At the SevenNet-l3i5 (machine-learned potential) level, orthorhombic Zr4C2NO in Cmmm shows a volume of 12.7 Å³ per atom. According to PBEsol, monoclinic Mo5Ir3Ni2 in Cm (at 10 GPa) has a volume of 13.5 Å³ per atom. At the SOGGA level, orthorhombic V5B6 in Cmmm (remark: doubtful: it includes the strain energy of another functional's geometry) shows an energy of formation of -0.92 eV per atom. According to HSE06, MgHg7S4Se4 in P3m1 (-1.2% biaxial strain in the (11-20) plane) has a computed band gap of 0.20 eV. At the WC level, beta-TiCu3 shows a computed band gap of 0.00 eV. According to PBEsol, orthorhombic In4BP3As2 in Imm2 has an energy of formation of -0.06 eV per atom. According to r²SCAN, Fe5Ga7 in I4mm has a net moment of 0.93 μB per atom. According to vdW-DF-cx, rhombohedral PbLaBiZrO6 in R3 (remark: doubtful: it includes the strain energy of another functional's geometry) has an energy of formation of -2.52 eV per atom. At the HSE06 level, Pb2ZnO2Cl2 in C2/m (+3% biaxial strain in the (001) plane) shows a computed band gap of 3.41 eV. At the PBEsol level, monoclinic CdHg4Se2Te3 in C2/m shows a volume of 25.5 Å³ per atom. According to HSE06+D3, rhombohedral CIN in R3m has a computed band gap of 5.77 eV. According to r²SCAN, tetragonal Sc2HfPd in P4/mmm has a bulk modulus of 93 GPa. According to rigid-ion Morse (force field), c-ZrO2 has an energy relative to the Pca21 structure of 17.92 meV/atom. At the WC level, Rb2AgAuH6 in I4/mmm shows a bulk modulus of 16 GPa. At the PBEsol level, Sr3Au2Sn3Pb in P1 (Cm order with 67% unlike pairs) shows a density of states within about 0.4 eV of the Fermi level of 0.396 states/eV per atom and an energy relative to the Cm order with 33% unlike pairs of -8.778 meV/atom. According to LDA, trigonal NbPt2Se5Te in P3m1 has a density of states within about 0.2 eV of the Fermi level of 0.395 states/eV per atom.